Calculated properties

According to r2SCAN, the Ti-Zn-Al compound TiZn$_{2}$Al$_{5}$ (C2/m, #12) (ε$_{biax}$ = +2% in the (010) plane) has a largest Al–ligand distance in the first coordination shell of 3.143 Å and an out-of-plane strain normal to (010) of -1.162 %.
According to rVV10, C$_{10}$H$_{14}$N$_{4}$NiO$_{10}$ (P$\bar{1}$, #2) has a largest C–ligand distance in the first coordination shell of 1.506 Å.